Bi2Se2S [Pnma, #62] by r²SCAN+rVV10 → elastic shear modulus 13 GPa, Young's modulus E 34 GPa
RuOs3P8 [P2/m, #10] by r²SCAN → elastic shear modulus 167 GPa, Young's modulus E 398 GPa
Sc6Hf2N7 [P-3m1] by GGA-PBEsol → elastic shear modulus 145 GPa, Young's modulus E 351 GPa
Al3SbBr6 [P21, #4] by r²SCAN+rVV10 → elastic shear modulus 7 GPa, Young's modulus E 18 GPa
ThZnAsN [R-3m, #166] by r²SCAN+rVV10 → elastic shear modulus 53 GPa, Young's modulus E 138 GPa
MgAl2SiN4 [I-42m, #121] by r²SCAN → elastic shear modulus 120 GPa, Young's modulus E 301 GPa
Hf7Ni8Sn4Sb4 [I-4m2, #119] by r²SCAN+rVV10 → elastic shear modulus 79 GPa, Young's modulus E 197 GPa
B33 HfPt [Cmcm, #63] by r²SCAN → elastic shear modulus 62.6 GPa, Young's modulus E 169 GPa
Y5SiSe4 [I4/m, #87] by r²SCAN → elastic shear modulus 47 GPa, Young's modulus E 117 GPa
CoPO4 [Cmcm, #63] by r²SCAN → elastic shear modulus 71 GPa, Young's modulus E 172 GPa
KLa3Te4 [I4/mmm, #139] by r²SCAN+rVV10 → elastic shear modulus 25 GPa, Young's modulus E 65 GPa
BaAgScTe3 [Cmcm, #63] by r²SCAN+rVV10 → elastic shear modulus 23 GPa, Young's modulus E 59 GPa
KTh2Ga2Ge2N2 [P-3m1, #164] by r²SCAN+rVV10 → elastic shear modulus 16 GPa, Young's modulus E 44 GPa
K3Co2TaN4 [P-1, #2] by r²SCAN → elastic shear modulus 17 GPa, Young's modulus E 45 GPa
LiInOF2 [Pnma] by r²SCAN+rVV10 → elastic shear modulus 30 GPa, Young's modulus E 79 GPa
SrCaTeSe [P4/nmm, #129] by r²SCAN+rVV10 → elastic shear modulus 29 GPa, Young's modulus E 71 GPa
Gd2Cr3O12 [C2/c, #15] by r²SCAN → elastic shear modulus 38 GPa, Young's modulus E 98 GPa
Tl2Ti4O9 [P-1] by r²SCAN+rVV10 → elastic shear modulus 35 GPa, Young's modulus E 90 GPa
ZrV26 [Im-3m, #229] by r²SCAN → elastic shear modulus 55 GPa, Young's modulus E 146 GPa
BaBe3O4 [P-62c, #190] by r²SCAN → elastic shear modulus 82 GPa, Young's modulus E 207 GPa
Bi2AuTe5 [R-3m, #166] by r²SCAN+D4 → elastic shear modulus 18 GPa, Young's modulus E 47 GPa
BaTiW29Al4Ge2B32 [Cmmm] by r²SCAN → elastic shear modulus 139 GPa, Young's modulus E 340 GPa
Rb2Sc2HfO6 [P63/mcm, #193] by r²SCAN → elastic shear modulus 39 GPa, Young's modulus E 101 GPa
Ni3Si [Pm-3m] by r²SCAN → elastic shear modulus 117 GPa, Young's modulus E 302 GPa; vs measured: Young's modulus 139.3 GPa